Computed values

Calculations on Fe on In's site in ZnInGaO4 [R3m] (ordered model, neutral, 5 unpaired electrons) with DFT (r2SCAN) yield an on-site force constant of Fe (softest direction) of 7.4 eV/Å², an on-site force constant of Fe (intermediate direction) of 12.9 eV/Å² and an on-site force constant of Fe (stiffest direction) of 12.9 eV/Å². Calculations on an iron substitutional on tin (Fe_Sn) in rutile tin dioxide (charge state +1, 3 unpaired electrons) with DFT (r2SCAN) yield an on-site force constant of Fe (softest direction) of 19.1 eV/Å², an on-site force constant of Fe (intermediate direction) of 20.9 eV/Å² and an on-site force constant of Fe (stiffest direction) of 29.1 eV/Å². With DFT (r2SCAN), we obtain for interstitial Fe in 4H-SiC [P63mc] (4H polytype, neutral, 2 unpaired electrons) (remark: rough, as an atom is too loosely held to be harmonic) an on-site force constant of Fe (softest direction) of 11.6 eV/Å², an on-site force constant of Fe (intermediate direction) of 22.2 eV/Å² and an on-site force constant of Fe (stiffest direction) of 24.2 eV/Å².